Simulation summary

C8H8Br4 in P21/c, #14, under 1.5 GPa by HSE06+D3(BJ) => theoretical min. direct gap 4.546 eV, hole effective mass mh* harmonically averaged over directions 1.287 m_e
Ti2Co4CuAg in P4/mmm, #123, under 10 GPa by PBEsol+DMFT => long-time d-shell moment in the paramagnet (maximum over sites) 0.348 μ_B, maximum equal-time d-shell moment 1.628 μ_B, mass enhancement m*/m 1.588